First-principles data

| Formula | Case | Method | Remark | Result |
|---|---|---|---|---|
| decomposition of surface-bound CH2OH to surface-bound CH2 and OH on silicon-terminated C54-TiSi2(111) | - | harmonic transition-state theory on rev-vdW-DF2 | this method missed its lab check on barriers | log10(k_f/s⁻¹) at 200 °C 6.0; log10(k_f/s⁻¹) at 300 °C 7.3; log10(k_f/s⁻¹) at 400 °C 8.2; log10 k_b (s⁻¹ per site, unit coverages) at 300 °C -2.7 |
| reaction Ru(cymene)(tmm)* + O* → Ru(tmm)* + cyclo[C(CH(CH3)2)CH(O)CHC(CH3)CHCH]* on Ru(0001) | cymene: p-cymene, tmm: trimethylenemethane | harmonic transition-state theory on optB88-vdW//rev-vdW-DF2 | the same calculation in rev-vdW-DF2 missed its lab check on barriers; the path may rise further; only an estimate, as no saddle converged | lg(k_f/s⁻¹) at 200 °C, site-normalised, unit coverages -8.9; lg(k_f/s⁻¹) at 300 °C, site-normalised, unit coverages -4.9; lg(k_f/s⁻¹) at 400 °C, site-normalised, unit coverages -2.0; log10 k_b (s⁻¹ per site, unit coverages) at 300 °C -15.7 |
| reaction Ir(Me-amd)(CO)2* → Ir(CH3NC(CH3)NCH2)(CO)2* + H* on Al/Ir-terminated IrAl(110) | Me-amd: N,N'-dimethylacetamidinate | harmonic transition-state theory on rev-vdW-DF2 | this method missed its lab check on barriers | log10(k_f/s⁻¹) at 200 °C 8.5; log10(k_f/s⁻¹) at 300 °C 9.4; log10(k_f/s⁻¹) at 400 °C 10.1; log10 k_b (s⁻¹ per site, unit coverages) at 300 °C 6.4; log10 γ at 300 °C, γ = reaction probability per gas-surface collision 0.0 |
| surface reaction SiCl3OH_ads → SiCl3_ads + OH_ads on tetragonal MoSi2(112), Si termination | - | harmonic transition-state theory on RPBE//rev-vdW-DF2 | the reactant is unbound in this method, so this means little | log10(k_f/s⁻¹) at 200 °C 0.5; log10(k_f/s⁻¹) at 300 °C 2.4; log10(k_f/s⁻¹) at 400 °C 3.8 |
| reaction Ta((CH3)3CN)(N(CH3)2)(NH2)* + H* → Ta((CH3)3CN)(NH2)* + HN(CH3)2* on N-terminated ε-TaN(10-11) | - | harmonic transition-state theory on rev-vdW-DF2 | this method missed its lab check on barriers; the saddle is only one stage's, and another may be higher; a much lower path may exist; DFT didn't follow the whole path | lg(k_f/s⁻¹) at 200 °C, site-normalised, unit coverages -8.9; lg(k_f/s⁻¹) at 300 °C, site-normalised, unit coverages -5.1; lg(k_f/s⁻¹) at 400 °C, site-normalised, unit coverages -2.5; log10 k_b (s⁻¹ per site, unit coverages) at 300 °C 2.6 |
| CH2(ads) → CH(ads) + H(ads) on Ir(111) with a preadsorbed CH density of 7.8 nm⁻² | A = 1.03 nm² | harmonic transition-state theory on rev-vdW-DF2 | this method missed its lab check on clean surfaces' barriers | log10(k_f/s⁻¹) at 200 °C 11.2; log10(k_f/s⁻¹) at 300 °C 11.5; log10(k_f/s⁻¹) at 400 °C 11.8; log10 k_b (s⁻¹ per site, unit coverages) at 300 °C 8.5 |
| CH3C(O)2CHC(CH2)O* dissociation to CH3C(O)2CHC(CH)O* + H* at the (110) surface of molybdenum | - | harmonic transition-state theory on optB88-vdW//rev-vdW-DF2 | the same calculation in rev-vdW-DF2 missed its lab check on barriers | log10(k_f/s⁻¹) at 200 °C 6.0; log10(k_f/s⁻¹) at 300 °C 7.3; log10(k_f/s⁻¹) at 400 °C 8.1; log10 k_b (s⁻¹ per site, unit coverages) at 300 °C 4.3 |
| reaction SiC* → C* + Si* on Ni-terminated δ-Ni2Si(100) (axes b < a < c) | - | harmonic transition-state theory on rev-vdW-DF2 | this method missed its lab check on barriers; the surface itself rearranges | log10(k_f/s⁻¹) at 200 °C 9.2; log10(k_f/s⁻¹) at 300 °C 9.8; log10(k_f/s⁻¹) at 400 °C 10.2; log10 k_b (s⁻¹ per site, unit coverages) at 300 °C 9.8 |
| reaction Al(iPr-amd)* → Al* + iPr-amd* on Al-terminated θ-CuAl2(001) | iPr-amd: N,N'-diisopropylacetamidinate | harmonic transition-state theory on rev-vdW-DF2 | this method missed its lab check on barriers; no saddle, as the path falls straight to the products | log10(k_f/s⁻¹) at 200 °C 9.2; log10(k_f/s⁻¹) at 300 °C 10.0; log10(k_f/s⁻¹) at 400 °C 10.6; log10 k_b (s⁻¹ per site, unit coverages) at 300 °C 6.2 |
| the reaction Rh(Me-amd)* → Rh* + Me-amd* on Al/Rh-terminated RhAl(110) | Me-amd: N,N'-dimethylacetamidinate | harmonic transition-state theory on rev-vdW-DF2 | this method missed its lab check on barriers | log10(k_f/s⁻¹) at 200 °C 12.0; log10(k_f/s⁻¹) at 300 °C 12.1; log10(k_f/s⁻¹) at 400 °C 12.2; log10 k_b (s⁻¹ per site, unit coverages) at 300 °C 10.9 |
| the reaction AlH(N(CH3)3)* → Al(N(CH3)3)* + H* on Al-terminated γ-TiAl(110) | - | harmonic transition-state theory on rev-vdW-DF2 | this method missed its lab check on barriers | log10(k_f/s⁻¹) at 200 °C 11.7; log10(k_f/s⁻¹) at 300 °C 12.0; log10(k_f/s⁻¹) at 400 °C 12.2; log10 k_b (s⁻¹ per site, unit coverages) at 300 °C 8.6 |
| loss of one Cl atom from adsorbed RhCl(PF3)2 to the Rh(111) surface, leaving Rh(PF3)2* and Cl*, at a silicon precoverage of 10.2 atoms per nm² | A = 1.57 nm² | harmonic transition-state theory on RPBE//rev-vdW-DF2 | an adsorbed state may be short-lived; it may split as it lands; no saddle, as the path falls straight to the products; may be too fast, as any rise to the separated fragments isn't counted | log10(k_f/s⁻¹) at 200 °C 11.1; log10(k_f/s⁻¹) at 300 °C 11.3; log10(k_f/s⁻¹) at 400 °C 11.4 |
| decomposition of adsorbed SiH2N(CH3)2 to adsorbed N(CH3)2 and adsorbed SiH2 on the W(110) surface | - | harmonic transition-state theory on optB88-vdW//rev-vdW-DF2 | the same calculation in rev-vdW-DF2 missed its lab check on barriers | log10(k_f/s⁻¹) at 200 °C 10.0; log10(k_f/s⁻¹) at 300 °C 10.7; log10(k_f/s⁻¹) at 400 °C 11.1; log10 k_b (s⁻¹ per site, unit coverages) at 300 °C 6.8 |
| reaction Ru(C6H6)(chd)* → Ru(cyclo[CH2CHCHCHCHCH])(C6H6)* + H* on Ru/Si-terminated CsCl-type RuSi(110) | chd: 1,3-cyclohexadiene | harmonic transition-state theory on rev-vdW-DF2 | this method missed its lab check on barriers | log10(k_f/s⁻¹) at 200 °C 7.6; log10(k_f/s⁻¹) at 300 °C 8.5; log10(k_f/s⁻¹) at 400 °C 9.2; log10 k_b (s⁻¹ per site, unit coverages) at 300 °C 2.8; log10 γ at 300 °C, γ = reaction probability per gas-surface collision -2.0 |
| reaction ZrBr3* → ZrBr2* + Br* on Si-terminated ZrSi2(021) (axes c < a < b) | - | harmonic transition-state theory on rev-vdW-DF2 | this method missed its lab check on barriers | log10(k_f/s⁻¹) at 200 °C 5.6; log10(k_f/s⁻¹) at 300 °C 6.9; log10(k_f/s⁻¹) at 400 °C 7.8; log10 k_b (s⁻¹ per site, unit coverages) at 300 °C 6.3 |
| elementary step CH3CCHC(CH2)O* → CH3CCHCCH2* + O* at the Ni/Si-terminated (111) surface of NiSi | - | harmonic transition-state theory on optB88-vdW//rev-vdW-DF2 | the same calculation in rev-vdW-DF2 missed its lab check on barriers | log10(k_f/s⁻¹) at 200 °C 3.1; log10(k_f/s⁻¹) at 300 °C 5.0; log10(k_f/s⁻¹) at 400 °C 6.3; log10 k_b (s⁻¹ per site, unit coverages) at 300 °C -7.3 |
| reaction Mo((CH3)3CN)(N(CH3)2)* → Mo(N(CH3)2)* + (CH3)3CN* on Si-terminated Mo3Si(110) | - | harmonic transition-state theory on optB88-vdW//rev-vdW-DF2 | the same calculation in rev-vdW-DF2 missed its lab check on barriers; the barrier may be too low, as DFT didn't follow the whole path | log10(k_f/s⁻¹) at 200 °C 2.7; log10(k_f/s⁻¹) at 300 °C 4.6; log10(k_f/s⁻¹) at 400 °C 5.9; log10 k_b (s⁻¹ per site, unit coverages) at 300 °C 7.5 |
| SiI3CH3* dissociation to SiI2CH3* + I* at the (111) surface of copper | - | harmonic transition-state theory on RPBE//rev-vdW-DF2 | the reactant is unbound in this method, so this means little | log10(k_f/s⁻¹) at 200 °C 11.5; log10(k_f/s⁻¹) at 300 °C 11.8; log10(k_f/s⁻¹) at 400 °C 12.0 |
| dissociation of adsorbed SiCl3OCH3 into adsorbed CH3O and SiCl3 on the Si-terminated TaSi2(10-12) surface | - | harmonic transition-state theory on optB88-vdW//rev-vdW-DF2 | the same calculation in rev-vdW-DF2 missed its lab check on barriers; DFT didn't follow the whole path | log10(k_f/s⁻¹) at 200 °C 6.1; log10(k_f/s⁻¹) at 300 °C 6.9; log10(k_f/s⁻¹) at 400 °C 7.5; log10 k_b (s⁻¹ per site, unit coverages) at 300 °C 1.2; log10 γ at 300 °C, γ = reaction probability per gas-surface collision -4.9 |